Simulation summary

At the HSE06 level, LaF3 (space group Pmmn) shows a computed smallest direct gap of 8.80 eV and a computed fundamental gap including spin–orbit effects of 8.79 eV. As measured, LaF3 (P-3c1) has a band gap of 9.7 eV.

According to HSE06, Na4ReO4N (space group I4) has a computed smallest direct gap of 4.05 eV, a computed fundamental gap including spin–orbit effects of 4.00 eV and a computed minimum direct band gap with spin-orbit coupling of 4.00 eV.

At the HSE06 level, orthorhombic C₄H₈N₂O₄ (space group Pbca) shows a computed smallest direct gap of 6.43 eV and a computed fundamental gap including spin–orbit effects of 6.43 eV.

At the HSE06 level, rhombohedral Ag₂SnGeBr₆ (space group R3) shows a computed smallest direct gap of 3.08 eV, a computed fundamental gap including spin–orbit effects of 2.87 eV and a computed minimum direct band gap with spin-orbit coupling of 2.89 eV.